Compound & Symmetry & Functional & Remark & Result \\
\hline
Co5Al2Te3 & P63/mmc & r2SCAN+rVV10 & the magnetic order is undecided & maximum local magnetic moment 1.86 μ_B; saturation magnetization 0.45 T; Fermi-level spin polarization magnitude 27 %; min(E_non-FM) − EFM 0.0 meV per magnetic atom \\
BaSnRuO₅ & P-1, no. 2 & DFT-r2SCAN & - & maximum local magnetic moment 0.92 μ_B; saturation magnetization 0.00 T \\